formula & space group & system & theory & remark & result \\
\hline
cubic indium germanate & - & In-site vacancy & r2SCAN with HSE06 band edges & - & unpaired electron count at charge +3 0.00; unpaired electron count at charge +2 1; unpaired electron count at charge +1 0.00; unpaired electron count at charge -2 1; unpaired electron count at charge -3 0.00 \\
lead titanate (PbTiO$_{3}$) & #15 & Nb dopant on a Ti site, site 4e at 0 0.7 0.25 & r2SCAN with HSE06 band edges & - & unpaired electron count at charge +1 0.00; unpaired electron count at charge 0 1; unpaired electron count at charge -1 0.00 \\
LiTaF6 & R-3 & interstitial F & r2SCAN with HSE06 band edges & - & unpaired electron count at charge +1 0.00; unpaired electron count at charge 0 1; unpaired electron count at charge -1 0.00 \\
C$_{12}$H$_{10}$Dy$_{2}$O$_{16}$ & #2 & S dopant on an O site, site 2i at 0.19 0.44 0.43 & r2SCAN+rVV10 with HSE06 band edges & - & unpaired electron count at charge +2 0.00; unpaired electron count at charge +1 1; unpaired electron count at charge 0 0.00; unpaired electron count at charge -1 1 \\
2H-tungsten disulfide & #194 & Hf dopant on a W site & r2SCAN+rVV10 with HSE06 band edges & - & unpaired electron count at charge 0 0.00; unpaired electron count at charge -1 1; unpaired electron count at charge -2 0.00 \\
Ga2TeS4 & I4/m & Ga vacancy & r2SCAN+rVV10 with HSE06 band edges & further charges may be stable & unpaired electron count at charge +2 1; unpaired electron count at charge 0 3; unpaired electron count at charge -1 2; unpaired electron count at charge -2 1; unpaired electron count at charge -3 0.00 \\
MgZnO2 & P3m1 & Li on Mg's site & r2SCAN with HSE06 band edges & further charges may be stable & unpaired electron count at charge 0 1; unpaired electron count at charge -1 0.00 \\
4H-silicon carbide & #186 & Ga dopant on a Si site, site 2b at 1/3 2/3 0.25 & r2SCAN with HSE06 band edges & further charges may be stable & unpaired electron count at charge 0 1; unpaired electron count at charge -1 0.00 \\